DFT results

Q: What does r2SCAN meta-GGA give for Sr4SeTe3 (Cmmm)?
A: The hole conductivity effective mass (directional harmonic mean) is 0.405 m₀, the Voigt–Reuss–Hill shear modulus is 23.95 GPa, the aggregate Young's modulus Y (VRH) is 59.10 GPa, the Voigt-Reuss-Hill Poisson ratio ν_VRH is 0.234 and the polycrystalline longitudinal sound velocity is 3.839 km/s.

Task: estimate the GGA-PBEsol result for Au2CdS4Si (#31) (remark: doubtful).
Answer: hole conductivity effective mass (directional harmonic mean) 0.663 m₀

Q: What does GGA-PBEsol give for PtS (#131) (-0.75% equibiaxial strain in (001))?
A: The hole conductivity effective mass (directional harmonic mean) is 0.311 m₀, the elastic strain energy is 1.240 meV per atom and the average in-plane normal stress (+ tensile, − compressive) is -1.179 GPa.

Q: What does optPBE-vdW give for Mg2PbSeTe4Zn2 (#8)?
A: The hole conductivity effective mass (directional harmonic mean) is 0.614 m₀.

Task: estimate the DFT-LDA result for Ca2MgO3 (#164).
Answer: hole conductivity effective mass (directional harmonic mean) 0.889 m₀

Task: estimate the r2SCAN meta-GGA result for Cd3O8Si2Sn (#12) (remark: doubtful).
Answer: hole conductivity effective mass (directional harmonic mean) 4.914 m₀

Task: estimate the TASK result for ordered Mg0.5Cd0.5PbO2 (#25) (fixed MgCdSn2O4 cell).
Answer: hole conductivity effective mass (directional harmonic mean) 0.857 m₀ and median optical transition energy 5.889 eV

Task: estimate the rVV10 result for C16H10ZnN4S4 (C2) (+2% biaxial strain in the (010) plane).
Answer: hole conductivity effective mass (directional harmonic mean) 4.149 m₀, elastic strain energy 0.460 meV per atom and average in-plane normal stress (+ tensile, − compressive) 0.275 GPa

Task: estimate the rVV10 result for C4H20B4Cl2N2O6 (#2) (remark: doubtful).
Answer: hole conductivity effective mass (directional harmonic mean) 6.978 m₀

Q: What does HSE06 hybrid DFT give for β-cristobalite SiO2 (I-42d) (+2.25% shear strain between [100] and [001]) (remark: doubtful)?
A: The hole conductivity effective mass (directional harmonic mean) is 2.450 m₀.

Task: estimate the rev-vdW-DF2 result for I3Lu (#176) (applied [0001]–[11-20] shear of +3.6%).
Answer: hole conductivity effective mass (directional harmonic mean) 0.446 m₀, elastic strain energy 1.636 meV per atom and shear stress 0.353 GPa

Q: What does mBJ give for Al2LaO6Sc (#123) (applied [100]–[001] shear of +2.25%)?
A: The hole conductivity effective mass (directional harmonic mean) is 0.902 m₀.